Simulation summary

When full-Heusler GdPd<sub>2</sub>Bi is calculated with GGA-PBE, the E<sub>form</sub> is -0.72 eV per atom.

When FeMoBr2Cl4 (space group C2/c) is calculated with r²SCAN+U+rVV10, the density ρ is 3.71 g/cc and the E<sub>compound</sub> − E<sub>competing</sub> phases is 3 meV/atom.